Computed values

We ran r2SCAN + dilute-defect thermodynamics on RhAl (space group No. 221) (Rh-rich by 0.2 at.%) (remark: this method missed its lab check on diffusion in compounds; a lower path may exist) and found that its effective activation energy at 300 °C of diffusion by the Al interstitial, formation plus migration is 9.07 eV.